r2SCAN+rVV10 run on α-cristobalite SiO2(101) with 4.9 single silanols per nm², band of the bend of OH bonded to Hf and Si (one mode per cell) at the reacting site before the step O-HfCl3* + HCOOH → O-HfCl2(O2CH)* + HCl (earlier: HfCl4 binds at O-H and loses Cl as HCl), 1.6 nm² cell (remark: such values missed their lab check in r2SCAN+rVV10) finished: harmonic vibrational frequency = 1136 1/cm, harmonic freq. (deuterated, H → D) = 870 1/cm